DFT results

## Au$_6$CrHf (P4/mmm, #123)
r2SCAN-L results
remark: not the ground state
density of states within about 0.2 eV of the Fermi level: 0.592 states/eV per atom
spin polarisation near the Fermi level: 0.76 %
largest spin moment on one atom: 3.989 μB

## O$_3$RuTi (R3c, #161)
GGA-PBEsol results
volume: 10.0 Å³/atom

## Cl$_2$I$_2$K$_2$Mg (I4/mmm, #139), at a pressure of 1.5 GPa
MACE-MPA-0 (machine-learned potential) results
shear modulus (Hill average): 11.37 GPa
Young's modulus (Hill average): 29.76 GPa
elastic constant C11: 47.57 GPa
elastic constant C12: 19.58 GPa
elastic constant C13: 15.37 GPa
elastic constant C33: 39.61 GPa

## Mo4ReS9Te (Cm), -2.4% biaxial strain in the (001) plane, other dimensions held
r2SCAN+D3(BJ) results
calculated band gap: 0.00 eV

## Cd$_6$S$_2$Se$_3$Te (Cm, #8), +1.6% (001) biaxial strain, out-of-plane dimension fixed
GW (G0W0 from r2SCAN) results
calculated band gap: 1.25 eV

## BaCeCo$_2$O$_6$ (P4/mmm, #123)
r²SCAN results
volume: 11.2 Å³/atom

## Bi$_2$Mn$_2$Ra (I4/mmm, #139)
MS-PBEl results
remark: not the ground state
net magnetic moment: 1.74 μB/atom

## GaO$_3$Sb (Pm$\bar{3}$m, #221)
MACE-MPA-0 (machine-learned potential) results
volume: 11.8 Å³/atom

## TaMnNi2 (P4/mmm)
GGA-PBEsol results
volume: 12.1 Å³/atom

## CaCdGa3 (I-4m2)
GGA-PBEsol results
bulk modulus: 58 GPa

## Pb5CdSe3Te3 (P3m1)
HSE results
formation energy: -0.52 eV/atom

## LaMnAl6 (P4/mmm), spins alternating (100) planes
GGA-PBEsol results
volume: 19.0 Å³/atom

## Al$_4$CoCuTi$_2$ (R$\bar{3}$m, #166), +1% (11$\bar{2}$0) biaxial strain, out-of-plane dimension fixed
SevenNet-l3i5 (machine-learned potential) results
energy relative to the unstrained cell: 2.310 meV/atom
mean in-plane stress, positive in tension: 2.574 GPa

## Co$_2$Pb$_2$Ti$_3$Zr (Pm, #6)
PET-OMat-S (machine-learned potential) results
volume: 18.7 Å³/atom

## Co2Pd2SbAs (P4mm)
r²SCAN results
density: 9.826 g/cm³
mean distance to the nearest neighbour: 2.408 Å
lattice constant a: 3.762 Å
lattice constant c: 6.299 Å
mean distance from the Co site to its 12 nearest neighbours: 2.673 Å

## CaZrSeO6 (P312)
GGA-PBEsol results
elastic constant C33: 111.4 GPa
elastic constant C44: 39.54 GPa
Poisson's ratio (Hill average): 0.302
longitudinal speed of sound in a polycrystal: 6.201 km/s
transverse speed of sound in a polycrystal: 3.304 km/s
elastic Debye temperature: 469.2 K

## Co3Ni3GeSi5 (Pmm2), -1.5% biaxial strain in the (001) plane, other dimensions held
r²SCAN results
net magnetic moment: 0.13 μB/atom

## Cu3Ti-type Cu$_3$Sn
GGA-PBEsol results
density of states within about 0.2 eV of the Fermi level: 0.268 states/eV per atom

## MgRu$_2$Ta (Fm$\bar{3}$m, #225)
RPA@r2SCAN results
remark: doubtful: it includes the strain energy of another functional's geometry
formation energy: -0.33 eV/atom

## CuPt$_7$ (Fm$\bar{3}$m, #225), [111] axis strained uniaxially by -2%
DFT-LDA results
density of states within about 0.2 eV of the Fermi level: 1.211 states/eV per atom

## FeO$_6$Sc$_3$ (Cmc2$_1$, #36)
PET-OMat-S (machine-learned potential) results
remark: not the ground state; without LO-TO splitting
highest zone-center phonon frequency: 672 cm-1

## PdFeO2 (R-3m)
HSE results
remark: doubtful: the result may owe much to the strain of another method's geometry
net magnetic moment: 0.21 μB/atom

## AgAl$_3$Ba$_2$Cd$_4$ (P$\bar{4}$m2, #115)
GGA-PBEsol results
remark: without LO-TO splitting
highest zone-center phonon frequency: 250 cm-1

## MgIn2SiN4 (I-42m)
r²SCAN results
elastic constant C13: 135.4 GPa
elastic constant C33: 200.4 GPa
elastic constant C44: 116.9 GPa
Poisson's ratio (Hill average): 0.291
longitudinal speed of sound in a polycrystal: 6.989 km/s
transverse speed of sound in a polycrystal: 3.797 km/s